Computed values

r2SCAN+rVV10 run on SnBiAs (space group C2/m) finished: n(Sn 5s) per atom summed over filled states = 1.5, normalized first moment of the occupied Sn 5s projected density of states about E_F = -6.86 eV, n(Sn 5p) per atom summed over filled states = 2.3, n(Bi 6s) per atom summed over filled states = 1.9, normalized first moment of the occupied Bi 6s projected density of states about E_F = -10.56 eV, n(Bi 6p) per atom summed over filled states = 2.9
HSE06 run on BaHf4Se8 (space group R-3m) finished: calculated E_g = 0.00 eV